RPBE//rev-vdW-DF2 run on the reaction CH3CH2CH3* → CH3CH2CH2* + H* on Ru(10-15) (remark: not checked against measurements) finished: reaction energy (each species adsorbed separately) = -0.21 eV
RPBE//rev-vdW-DF2 run on CH3CHCHC* → CH2CHCHC* + H* on the Si-terminated Mo3Si(110) surface (remark: not checked against measurements) finished: reaction energy (each species adsorbed separately) = 0.66 eV
r²SCAN+rVV10 run on α-Al2O3(0001) slab with a fluorinated surface holding 15.3 F per nm², ligand transfer F* + SiHCl(CH3)2 → Cl* + SiHF(CH3)2, which hands Cl to a top Al atom (originally bonded to 3 O and 3 F), 1.37 nm² slab cell (remark: not checked against measurements; a surface atom is also pulled from its site; the product has a lower form) finished: reaction energy (from the separated reactants to the separated products) = 2.47 eV, desorption energy of the gaseous product = 0.90 eV
rev-vdW-DF2 run on the reaction cyclo[CH2CH2CH2CHCH2CH2CHCH]* → cod* + H* on Ir(111), cod: 1,5-cyclooctadiene (remark: not checked against measurements) finished: reaction energy (each species adsorbed separately) = -0.05 eV
r²SCAN+rVV10//rev-vdW-DF2 run on reaction SiCl* → Cl* + Si* on Si-terminated C49-TiSi2(021) (axes a < c < b) (remark: not checked against measurements) finished: reaction energy (each species adsorbed separately) = -0.22 eV
RPBE//r²SCAN+rVV10 run on a-Si3N4 with coverages of 4.3 nm⁻² for F and 4.3 nm⁻² for NH, etch step (*N)SiF3 + HF(g) → *NH + SiF4(g) (HF breaking the last Si-N back bond; once the site has reacted with 2 HF), scission of the 1.67 Å bond at the Si with starting bonds Si-F 1.57, 1.58, 1.58 Å and Si-N 1.67 Å, in-plane cell area 1.16 nm² (remark: not checked against measurements; its edge-sharing tetrahedra may be unusually reactive; one patch of a glass that a learned potential made; one site of one small amorphous model; the surface is metastable, as it has a lower form) finished: reaction energy (from the separated reactants to the separated products) = -0.81 eV, reaction energy (from the separated reactants to the adsorbed products, before desorption) = -0.65 eV, desorption energy of the gaseous product = -0.17 eV
r²SCAN on r²SCAN+rVV10 geometries run on amorphous HfO2, reaction Hf-O + HBr → Hf-Br + H-O of one molecule with one Hf-O bond, at one 2.08 Å bond picked for a low product, with the attacked Hf bonded to 6 O, and the leaving O to 3 Hf at angles of 111° and 139° to the bond (remark: the same calculation in r2SCAN+rVV10 missed its lab check on reaction energies; a learned potential made the glass; other bonds change too; the search is unsure in glasses with a metal; the molecule falls apart with no barrier) finished: reaction energy (from the free gas and the empty glass, negative if favourable) = 0.22 eV
r²SCAN+rVV10//rev-vdW-DF2 run on elementary step CH3CH* + * → CH3* + CH* on Al-terminated Al3Ti(110) (remark: not checked against measurements) finished: reaction energy (each species adsorbed separately) = 0.13 eV
optB88-vdW//rev-vdW-DF2 run on Mo(PF3)5* → Mo(PF3)4* + PF3* on the Si-terminated (10-11) surface of hexagonal MoSi2 (remark: this method puts whole depositions too far uphill) finished: reaction energy (each species adsorbed separately) = -0.44 eV
rev-vdW-DF2 run on dissociation of adsorbed CH3CHCH into adsorbed CH2CHCH and H on the Ni/Si-terminated NiSi(111) surface (remark: not checked against measurements) finished: reaction energy (each species adsorbed separately) = 0.13 eV
r²SCAN+rVV10//rev-vdW-DF2 run on CH3CH(CH3)C(CH3)CH3* → CH3C(CH3)C(CH3)CH3* + H* on the Al-terminated RuAl(100) surface (remark: not checked against measurements) finished: reaction energy (each species adsorbed separately) = 0.76 eV
optB88-vdW//rev-vdW-DF2 run on O loss from adsorbed MoO(NH2) to give Mo(NH2)* and O* on β-Mo2N(001) with Mo/N termination (remark: this method puts whole depositions too far uphill) finished: reaction energy (each species adsorbed separately) = 1.49 eV
r²SCAN+rVV10 run on vitreous ZrO2, reaction Zr-O + HCl → Zr-Cl + H-O of one molecule with one Zr-O bond, lowest value found among bonds of this type (remark: this method missed its lab check on reaction energies; a learned potential made the glass; the search is unsure in glasses with a metal; includes a lasting rearrangement of the glass) finished: reaction energy (from the free gas and the empty glass, negative if favourable) = -0.75 eV
optB88-vdW//rev-vdW-DF2 run on CH3C(O)NCH* dissociation to CH3C(O)NC* + H* at the (111) surface of copper (remark: not checked against measurements) finished: reaction energy (each species adsorbed separately) = 0.07 eV
rev-vdW-DF2//r²SCAN+rVV10 run on bare TiN(100) surface, reaction [C5H7O2]* + Mo(C6H6)2 → [C5H7O2]Mo(C6H6)* + C6H6 at a full inhibitor layer of acetylacetone (enol) (bound by Hacac → C5H7O2* + ½ H2; 3.4 per nm²), in-plane cell area 1.78 nm² (remark: not checked against measurements; a structure isn't fully relaxed) finished: reaction energy (from the separated reactants to the adsorbed products) = 1.02 eV, reaction energy (from the separated reactants to the separated products) = 1.34 eV
rev-vdW-DF2//r²SCAN+rVV10 run on amorphous Ta2O5 with 4.7 OH/nm², reaction O-H* + HfCl4 → O-HfCl3* + HCl at a full inhibitor layer of butanethiol (bound by BuSH + OH* → C4H9S* + H2O; 3.1 per nm²), in-plane cell area 1.27 nm² (remark: not checked against measurements; one patch of a glass that a learned potential made; the slab has a lower form) finished: reaction energy (from the separated reactants to the separated products) = -0.52 eV
rev-vdW-DF2 run on CH3CH2CH2* dissociation to CH3CHCH2* + H* at the (0001) surface of cobalt (remark: not checked against measurements) finished: reaction energy (each species adsorbed separately) = -0.35 eV
HSE06-D3(BJ)//r²SCAN+rVV10 run on 4H-SiC(0001), with one OH on each top Si atom, reaction O-H* + MoOCl4 → O-MoOCl3* + HCl, 0.98 nm² cell (remark: not checked against measurements; on the hexagonally stacked one of this polytype's two terraces) finished: reaction energy (from the separated reactants to the adsorbed products) = 0.31 eV, reaction energy (from the separated reactants to the separated products) = 0.58 eV, reaction energy (from the separated reactants to the separated products, with the surface annealed) = 0.08 eV, desorption energy of the gaseous product = 0.27 eV
r²SCAN+rVV10 run on clean W(110) surface, reaction C6H6N* + H2O → aniline + OH* at a full inhibitor layer of aniline (bound by aniline → C6H6N* + ½ H2; 2.0 per nm²), in-plane cell area 1.48 nm² (remark: this method missed its lab check on layers' densities and losses) finished: reaction energy (from the separated reactants to the adsorbed products) = -1.16 eV, reaction energy (from the separated reactants to the separated products) = 1.71 eV, desorption energy of the gaseous product = 2.87 eV
rev-vdW-DF2 run on SiH2Cl2* dissociation to SiHCl2* + H* at the (211) surface of rhodium (remark: not checked against measurements) finished: reaction energy (each species adsorbed separately) = -1.75 eV
r²SCAN+rVV10//rev-vdW-DF2 run on SiCl(CH3)2* dissociation into SiClCH3* and CH3* on Ni(111) (remark: not checked against measurements) finished: reaction energy (each species adsorbed separately) = -0.09 eV
RPBE//rev-vdW-DF2 run on loss of one I atom from adsorbed MoO2I2 to the Mo(110) surface, leaving MoO2I* and I*, at a carbon precoverage of 8.9 atoms per nm², slab cell with a surface area of 1.12 nm² (remark: this method puts whole depositions too far uphill; the surface itself rearranges; the layer rearranges into a higher form than its reference, and a lower one may exist; it may split as it lands; the layer has a lower arrangement that the search missed; may include a further rebuilding of the surface; the products may have a lower form, or attract) finished: reaction energy (each species adsorbed separately) = 0.04 eV
rev-vdW-DF2 on r²SCAN+rVV10 geometries run on amorphous Ga2O3, reaction Ga-O + H2O → Ga-OH + H-O of one molecule with one Ga-O bond, at one 1.84 Å bond picked as typical, with the attacked Ga bonded to 5 O, and the leaving O to 3 Ga at angles of 99° and 129° to the bond (remark: the same calculation in r2SCAN+rVV10 missed its lab check on reaction energies; a learned potential made the glass; other bonds change too; the search is unsure in glasses with a metal; the attacked bond doesn't fully break) finished: reaction energy (from the free gas and the empty glass, negative if favourable) = -0.17 eV
rev-vdW-DF2 on r²SCAN+rVV10 geometries run on amorphous SiOC (9 at.% C, no H, modeled as Si42C10O64), reaction Si-O + HF → Si-F + H-O of one molecule with one Si-O bond, mean of representative bonds, n = 3 (remark: the same calculation in r2SCAN+rVV10 missed its lab check on reaction energies; the glass is a bond-switching model; at some sites the attacked bond doesn't fully break) finished: reaction energy (from the free gas and the empty glass, negative if favourable) = 0.33 eV